Simulation summary

With r2SCAN, we obtain for intermetallic Sr2AuZn4Al3 in #115 a density of states at the Fermi level with spin-orbit coupling of 0.50 per eV per atom.
With r2SCAN, we obtain for Ag2InGaO4 in P-3m1 a mh* (ab plane) of 1.6 m_0 and a hole effective mass along [001] of 2.8 m_0.
Calculations on Pb6As2PI3 in #12 with r²SCAN+rVV10 yield a partial DOS of Pb 6s states at EF per eV and Pb atom of 0.003, a partial DOS of Pb 6p states at EF per eV and Pb atom of 0.027, a partial DOS of As 4s states at EF per eV and As atom of 0.012, a partial DOS of As 4p states at EF per eV and As atom of 0.025, a partial DOS of P 3p states at EF per eV and P atom of 0.024 and a partial DOS of I 5p states at EF per eV and I atom of 0.002.
Calculations on bismuth palladium selenide (BiPdSe) in #156 with r2SCAN yield an electronic density of states at the Fermi level N(EF) of 0.41 per eV per atom.
Calculations on potassium lead iodide (K6PbI8) in #225 with r²SCAN + SOC yield a magnitude of the valence-band spin splitting of 0.00 meV, a valence-band spin-splitting coefficient α of 0.00 eV Å, a magnitude of the conduction-band spin splitting of 0.00 meV and a SOC-induced spin-splitting parameter α (conduction band) of 0.00 eV Å.
Calculations on rubidium indium chromium chloride (RbInCrCl6) in #5 with r²SCAN+U+rVV10 yield an electron effective mass for density of states calculations of 19 m_0, a CB effective density of states at room temperature of 2e+21 cm⁻³, an energy offset of the next same-spin conduction band of 0.23 eV, a density-of-states mass md* for holes of 18 m_0, a Nv at room temperature of 1.9e+21 cm⁻³ and a separation of the two highest valence bands in the VBM spin channel of 1.05 eV.
With r2SCAN, we obtain for intermetallic ScNiPdAu in #119 a lightness (L*) of 79, a CIELAB a* of -2, a b* coordinate in CIELAB colour space of 7 and a chroma C* of 8.
Calculations on NaPb2InCl8 in P2/m with r²SCAN+rVV10 yield a principal component of the electric field gradient at the sodium site of 0.45 ×10²¹ V/m², a Na-site field-gradient asymmetry parameter of 0.16, a magnitude of the Na quadrupole coupling constant of 1.14 MHz, a highest Na NQR frequency of 0.573 MHz, a principal component of the electric field gradient at the lead site of 7.00 ×10²¹ V/m² and a Pb-site field-gradient asymmetry parameter of 0.99.
Calculations on C18H9BO3 in C2/c with r²SCAN+rVV10 yield an electron effective mass for density of states calculations of 3.1 m_0, a CB effective density of states at room temperature of 1.4e+20 cm⁻³, an energy of the next conduction band above the lowest one of 0.43 eV, a mh* of 6.0 m_0, a density-of-states mass md* for holes of 7.4 m_0 and a Nv at room temperature of 5e+20 cm⁻³.
Calculations on intermetallic YHfIr2 in #123 with r2SCAN yield a C11 of 232 GPa, a C12 of 122 GPa, a C13 of 138 GPa, a C33 of 263 GPa, a C44 of 60.7 GPa and a C66 of 63.7 GPa.
With r²SCAN shifted to the HSE06 gap, we obtain for LiHgPS4 in I-4 a refractive index for 589 nm light polarised normal to the c axis of 2.38 and an index of refraction along c at a wavelength of 589 nm of 2.33.
With r2SCAN, we obtain for intermetallic LaAu3Ga4 in #123 a width of the energy range where the principal components of Re ε differ in sign of 0.00 eV and an avg. Im ε_inter for λ from 800 to 2500 nm of 34.
Calculations on Sr2MgPd3Al4 in P-4m2 with r2SCAN yield a Bader volume averaged over Sr sites of 18.8 Å^3, a Bader volume averaged over Mg sites of 7.6 Å^3, a Bader volume averaged over Pd sites of 32.9 Å^3 and a Bader volume averaged over Al sites of 16.5 Å^3.
With r²SCAN+rVV10, we obtain for potassium lanthanum neptunium telluride (K2LaNpTe4) in #10 a principal component of the electric field gradient at the lanthanum site of 1.85 ×10²¹ V/m², a La-site field-gradient asymmetry parameter of 0.19, a magnitude of the La quadrupole coupling constant of 9.21 MHz and a highest La NQR frequency of 1.97 MHz.
Calculations on Pd2PtGe2 in Cmc21 with r2SCAN yield a real part of the dielectric constant at a wavelength of 633 nm of -3.6 and an ε2 at 633 nm of 20.
With r2SCAN, we obtain for magnesium titanium fluoride (MgTiF6) in #225 a C11 of 212 GPa, a C12 of 22.7 GPa and a C44 of 25.3 GPa.
Calculations on Ba2Zn3 in Immm with r2SCAN yield a partial DOS of Ba 5d states at EF per eV and Ba atom of 0.85 and a partial DOS of Zn 3d states at EF per eV and Zn atom of 0.006.
With r2SCAN, we obtain for sodium aluminum oxide (Na17Al5O16) in #8 an electron effective mass for density of states calculations of 0.44 m_0, a CB effective density of states at room temperature of 7.2e+18 cm⁻³, an energy of the next conduction band above the lowest one of 0.57 eV, a mh* of 11 m_0, a density-of-states mass md* for holes of 14 m_0 and a Nv at room temperature of 1.3e+21 cm⁻³.
With r²SCAN+rVV10, we obtain for Sc5Bi4Te in I4/m (remark: metallic, and in good metals electrons carry most of the heat) a Wiedemann–Franz estimate of the electron thermal conductivity in r2SCAN at room temperature of 30 W/(m K), a K/μ of 1.70, a speed of sound (longitudinal) of 4.00 km s⁻¹, a S-wave velocity VS of 2.30 km s⁻¹, an average elastic wave velocity vm of 2.55 km s⁻¹, a ΘD of 255 K and an amorphous limit of the lattice thermal conductivity of 0.54 W/(m K).
Calculations on intermetallic Ti2Ni2Rh in #127 with r2SCAN yield a principal component of the electric field gradient at the titanium site of 0.38 ×10²¹ V/m², a Ti-site field-gradient asymmetry parameter of 0.74, a magnitude of the Ti quadrupole coupling constant of 2.27 MHz, a highest Ti NQR frequency of 0.458 MHz, a principal component of the electric field gradient at the nickel site of 7.21 ×10²¹ V/m² and a Ni-site field-gradient asymmetry parameter of 0.43.
Calculations on mercury zinc selenide (Hg3ZnSe4) in #121 with HSE06 yield a computed band gap Eg of 0.39 eV.
With r2SCAN, we obtain for intermetallic YZn3Ga in #107 a width of the energy range where the principal components of Re ε differ in sign of 0.00 eV and an avg. Im ε_inter for λ from 800 to 2500 nm of 25.
Calculations on Ba2CuGeSi2 in #69 with r2SCAN yield a mean atomic volume of 25.7 Å³ per atom.
Calculations on Y6Sn5 in Ibam with r2SCAN yield a mean atomic volume of 28.1 Å³ per atom.